Task: estimate the ωB97X-D3(BJ) result for gaseous Ti(NMe2)4⁺ (doublet, cation of: tetrakis(dimethylamido)titanium (TDMAT)).
Answer: zero-point energy EZP 8.968 eV